Simulation summary

Q: What does HSE06+D3(BJ) give for C14H14N4O6 (P-1, no. 2)?
A: The energy of formation is -0.39 eV per atom.

Task: estimate the N12 result for Y3CuO6 (P-1, no. 2).
Answer: energy of formation -2.76 eV per atom

Q: What does PET-OMAD-S (machine-learned potential) give for BeHgZn2Te4 (R3m, no. 160)?
A: The energy of formation is -0.28 eV per atom.

Task: estimate the OFR2 result for RuPb2 (P4/mmm, no. 123).
Answer: energy of formation 0.27 eV per atom

Q: What does MACE-MPA-0 (machine-learned potential) give for Ag5Pd5Sn2 (Pmm2, no. 25) (Pmm2-type order, 58% pairs of dissimilar atoms)?
A: The energy of formation is -0.22 eV per atom.

Q: What does r²SCAN+SOC give for Ta3TiC2Ge2 (P3m1, no. 156)?
A: The energy of formation is -0.65 eV per atom.

Task: estimate the OFR2 result for Ru3Pt2Ni (P3m1, no. 156) (remark: doubtful: it includes the strain energy of another functional's geometry).
Answer: energy of formation 0.07 eV per atom

Task: estimate the DFT (PBEsol) result for Nb8CuNi3Pt12 (R-3m, no. 166).
Answer: energy of formation -0.34 eV per atom

Q: What does OFR2 give for GaIn3N2Sb2 (Pm, no. 6) (remark: doubtful: it includes the strain energy of another functional's geometry)?
A: The energy of formation is -0.05 eV per atom.

Task: estimate the PET-OMat-S (machine-learned potential) result for RuCo4Ga3 (P4/mmm, no. 123).
Answer: energy of formation -0.13 eV per atom

Q: What does MACE-MPA-0 (machine-learned potential) give for La2Ag2ZnCd (P-3m1, no. 164)?
A: The energy of formation is -0.34 eV per atom.

Task: estimate the SOGGA result for Ti2W2SSe7 (P3m1, no. 156) (remark: doubtful: it includes the strain energy of another functional's geometry).
Answer: energy of formation -0.81 eV per atom

Q: What does SCAN+rVV10 give for Pt4B (R-3m, no. 166) (remark: doubtful: it includes the strain energy of another functional's geometry)?
A: The energy of formation is -0.18 eV per atom.

Q: What does LAK give for MoReSe4 (P-6m2, no. 187) (remark: doubtful: it includes the strain energy of another functional's geometry)?
A: The energy of formation is -0.35 eV per atom.

Task: estimate the HSE06 hybrid DFT result for KYIn2I6 (R3, no. 146).
Answer: energy of formation -1.25 eV per atom

Q: What does r2SCAN meta-GGA give for GeTa2C2Sn (I-4m2, no. 119) (remark: doubtful: it includes the strain energy of another functional's geometry)?
A: The energy of formation is 0.65 eV per atom.